Cr3WCu4Al4 [I4mm] | DFT (PBEsol) | density of states within about 0.4 eV of the Fermi level: 0.469 states/eV per atom | shear modulus (Hill average): 87.87 GPa | Young's modulus (Hill average): 225.7 GPa | highest zone-centre vibration of the computed cell: 348.8 cm⁻¹ | energy of mixing from CrCuAl and WCuAl in the P4/nmm structure: 11.25 meV/atom | Poisson's ratio (Hill average): 0.284
Ag<sub>2</sub>TeI<sub>4</sub> [I4/m, No. 87], (100) plane strained biaxially by +0.8% | DFT (r2SCAN) | lowest optical phonon at the zone centre (negative if imaginary): 31.97 cm⁻¹
Ba2SrCaTe4 [I4/mmm] | DFT (LDA) | longitudinal speed of sound in a polycrystal: 3.649 km/s | transverse speed of sound in a polycrystal: 2.066 km/s | elastic Debye temperature: 205.0 K
GdSiO [C2/m, No. 12] | DFT (PBEsol) | volume: 17.3 Å³ per atom
In<sub>4</sub>GaAlN<sub>6</sub> [P3m1, No. 156] | SCAN+rVV10 | electron effective mass: 0.08 electron masses
MnFe2Sn [Fm-3m] | DFT (PBEsol) (remark: not the ground state; without LO-TO splitting) | highest zone-center phonon: 261 cm⁻¹
ordered Cs<sub>0.75</sub>Rb<sub>0.25</sub>Br [Cmmm, No. 65] | DFT (LDA) (remark: doubtful: it includes the strain energy of another functional's geometry) | formation energy: -2.08 eV per atom
In<sub>4</sub>PBiSb<sub>2</sub> [R3m, No. 160] | PET-MAD-S 1.6 (machine-learned potential) | elastic constant C44: 19.03 GPa | Poisson's ratio (Hill average): 0.296 | longitudinal speed of sound in a polycrystal: 3.511 km/s | transverse speed of sound in a polycrystal: 1.889 km/s | elastic Debye temperature: 195.2 K
Nb2GaP [R-3m], on the lattice of Zr2GaP | DFT (PBEsol) (remark: without LO-TO splitting) | highest zone-center phonon: 371 cm⁻¹
1T-ZrTe<sub>2</sub>, uniaxially strained by +4.5% along [1-100] | DFT (LDA) (remark: without LO-TO splitting) | highest zone-center phonon: 216 cm⁻¹
ordered Mg<sub>0.5</sub>Cd<sub>0.5</sub>Se<sub>0.75</sub>Te<sub>0.25</sub> [Cm, No. 8] | DFT (r2SCAN) | theoretical smallest direct gap: 0.471 eV
LaAgN [P4/nmm, No. 129] | HISS | volume: 18.8 Å³ per atom